Calculated properties

DFT-PBEsol run on orthorhombic molybdenum boride (MoB₄) in Immm, v_Mo×, Mo-rich case, periodic cell with 25 atoms finished: ΔE_f = 5.2 eV
DFT-PBEsol run on Cd3SSe2 in Cm, As substituting for S (site 1 of 2), 1 in 6 (remark: doubtful) finished: total magnetic moment per cell = 0.357 μB, maximum local spin moment = 0.073 μB